Calculations on BiSe2 (P-1) (at 4 GPa) with GAM yield a calculated electronic band gap of 0.29 eV.